First-principles data

- TiO2(112) [I41/amd]/cubic SrTiO3(100) interface: r2SCAN+rVV10 work of separation 1.53 J/m², shortest distance across 1.84 Å, interface dipole 1.28 eV